Simulation summary

Ga$_4$Al$_2$PSb$_5$ (#146), -4.5% biaxial strain in the (10-10) plane | HSE | calculated band gap: 0.40 eV
MgGe$_2$ZnO$_4$ (#25) | HSE | calculated band gap: 0.83 eV
MgZn$_4$SSe$_4$ (#160), -0.75% biaxial strain in the (10-10) plane | GW (G0W0@r2SCAN) | calculated band gap: 2.87 eV
K$_2$MnBr$_4$ (#139) | r2SCAN+rVV10 (remark: not the ground state) | calculated band gap: 1.91 eV
half-Heusler LiInGe | r²SCAN | calculated band gap: 0.00 eV
ZrPt$_2$S$_6$ (#12), -1.5% uniaxial strain along [010] | TASK | calculated band gap: 1.42 eV
scheelite-type ZrSiO$_4$, at 12 GPa | GGA-PBEsol | calculated band gap: 4.42 eV [lab value: ZrSiO4 (phase not stated) at ambient pressure: band gap 6.5 eV]
CsCl-type RhAl, +0.75% biaxial strain in the (001) plane | AM05 | calculated band gap: 0.00 eV
FePdSe$_4$ (#12), spins parallel | r2SCAN+rVV10 | calculated band gap: 0.00 eV
CoIrGeSi$_3$ (#160) | GGA-PBEsol | calculated band gap: 0.00 eV
Zr$_2$TiCo$_3$Cu$_6$ (#69), +1.6% biaxial strain in the (001) plane | optB88-vdW | calculated band gap: 0.00 eV
In$_3$Ga$_4$N$_6$As (#8) | HSE | calculated band gap: 0.00 eV
La$_6$GaPb$_2$ (#38) | HSE | calculated band gap: 0.00 eV
C$_{24}$H$_{15}$F$_6$O$_8$PS$_8$ (#2) | revM06 (remark: doubtful) | calculated band gap: 1.21 eV
CdZrF$_6$ (#163), -1% biaxial strain in the (0001) plane | WC | calculated band gap: 5.94 eV
HfTaGe (#129) | LAK | calculated band gap: 0.00 eV
Hf4CN2 (P-1) | GGA-PBEsol | calculated band gap: 0.00 eV
1T-NbS$_2$ (#164) | HSE06+D3(BJ) | calculated band gap: 0.00 eV [lab value: NbS2 (phase not stated): band gap 0 eV (a metal, no gap)]
YbCl$_2$ (#58) | GGA-PBEsol (remark: 4f levels left out) | calculated band gap: 5.62 eV
WS$_3$ (#60), at 1 GPa | r2SCAN+D3(BJ) | calculated band gap: 1.01 eV
Mn$_7$Ni (#47) | PBEsol+DMFT | calculated band gap: 0.00 eV
Sc$_5$HfMn$_4$ (#123) | GGA-PBEsol | calculated band gap: 0.00 eV
TlGeBiI$_6$ (#149), on the lattice of CsGeBiI6 | HSE | calculated band gap: 2.75 eV
Bi3Sb2Te2 (C2/m) | BEEF-vdW | calculated band gap: 0.00 eV